Calculated properties

When the neutral point defect Ta(Zr) in ZrTaSeTe3 (P3m1, no. 156) (relative to the pure elements, supercell of 24 atoms) is calculated with HSE06+D3(BJ) (remark: doubtful: it includes the strain energy of another functional's geometry), the energy of formation is 2.30 eV. When Sr2Pb2SiGe (Pmn2_1, no. 31) is calculated with GGA-PBEsol, the heat of formation is -0.32 eV atom⁻¹. We ran PBEsol+SOC on the point defect Si(Ga) in Hf3GaN2 (P6_3/mmc, no. 194) (x_Si = 25%) and found that its density of states within about 0.4 eV of the Fermi energy is 0.337 states/eV per atom. When the (110) surface of Ag4CuZn5 (P4/mmm, no. 123) (8.3 Å thick film) is calculated with GGA-PBEsol, the vacuum work function is 4.56 eV. When MnFe2Co9 (P4/mmm, no. 123) is calculated with r2SCAN meta-GGA, the density of states within about 0.4 eV of the Fermi energy is 0.712 states/eV per atom, the spin polarization around the Fermi energy is -62.72 % and the largest local spin magnetic moment μ_spin is 3.627 μB. When the (110) surface of HfZr2Cu (P4/mmm) (6.7 Å film) is calculated with HISS, the vacuum work function is 3.84 eV. We ran optPBE-vdW on Sc2Ge2Te5 (Cm, no. 8) (remark: doubtful) and found that its electron effective mass m* is 0.85 mₑ. We ran optB86b-vdW on NaTaN2 (I-42d, no. 122) and found that its calculated largest gap near EF is 2.737 eV and its calculated ε(lowest unoccupied) − ε(highest occupied) is 2.737 eV. We ran HSE06+D3(BJ) on Ta2MoS5Se (Cm, no. 8) and found that its calculated VBM–CBM gap is 0.00 eV. We ran HSE06 hybrid DFT on the neutral point defect V(Pb) (site 3 of 4) in Pb4SnZnTe6 (P1, no. 1) (36-atom supercell) and found that its calculated largest gap near EF is 0.954 eV and its calculated ε(lowest unoccupied) − ε(highest occupied) is 0.000 eV. We ran r²SCAN+D3(BJ) on the neutral point defect Vac(Se) (site 2 of 4) in WVS2Se2 (P1, no. 1) (24-atom supercell) and found that its density of states within about 0.4 eV of the Fermi energy is 0.422 states/eV per atom. When Bi substituting for Si in La2InSi2 (P4/mbm) (1 in 12) is calculated with N12 (remark: doubtful: it includes the strain energy of another functional's geometry), the energy of substitution is 0.79 eV. We ran r2SCAN meta-GGA on a (0001) film of TaNi3 (around 13 Å in thickness) and found that its vacuum work function is 5.05 eV. When CaRu2S4O2 (C2, no. 5) is calculated with SOGGA (remark: doubtful: it includes the strain energy of another functional's geometry), the E_mix (ref. CaRu2O6 and CaRu2S6, both P-31m) is 122.0 meV/atom. We ran PET-OMat-S (machine-learned potential) on the (11-20) surface of RuNi (P3m1, no. 156) (3.9 Å thick film) and found that its surface energy γ is 2.58 J/m². We ran r2SCAN meta-GGA on the (010) surface of NiCu5Al4 (Cm, no. 8) (4.1 Å thick film) and found that its density of states within about 0.2 eV of the Fermi energy is 0.479 states/eV per atom. When the point defect Zn(Ga) (next to 8 Ga, 2 La and 2 Sc) in LaScGa6 (P4/mmm, no. 123) (1/24 substitution) is calculated with r2SCAN meta-GGA (remark: doubtful: the cells may differ in a second way, such as a distortion that only some of them made, so their differences needn't come from the stated change), the unit-cell edge length a is 4.255 angstrom, the c-axis lattice parameter is 8.638 angstrom and the ΔV/V (per-atom volumes) is 0.234 %. We ran r²SCAN+D3(BJ) on a sheet of Sn3PtS8 (P2/m, no. 10) (number of layers: 1) and found that its cleavage energy Ecl is 0.30 J/m². When a neutral S vacancy (next to 3 Nb) in PtNb2S4Se2 (C2/m) (27-atom cell) is calculated with DFT-LDA, the density of states within about 0.4 eV of the Fermi energy is 0.284 states/eV per atom. We ran HSE06 hybrid DFT on MgZn3Se4 (I-42m, no. 121) and found that its calculated largest gap near EF is 2.620 eV and its calculated ε(lowest unoccupied) − ε(highest occupied) is 2.620 eV. We ran r²SCAN+rVV10 on the point defect Sn(Ga) (next to 3 As and 1 Se) in Ga5As3Se3 (Pmm2, no. 25) (1/30 substitution) (remark: doubtful) and found that its energy of substitution is 1.80 eV. We ran HSE06 hybrid DFT on the (311) surface of L12-ordered Au3Cu (3.6 Å thick film) and found that its vacuum work function is 4.67 eV. We ran GGA-PBEsol on the (110) surface of ZnSn4 (Ccce, no. 68) (11.3 Å thick film) and found that its vacuum work function is 4.16 eV. When the neutral point defect V(Pb) (site 1 of 2) in Pb6S5Te (C2/m, no. 12) (relative to the pure elements, supercell of 36 atoms) is calculated with HSE06 hybrid DFT (remark: doubtful: it includes the strain energy of another functional's geometry), the energy of formation is 2.57 eV.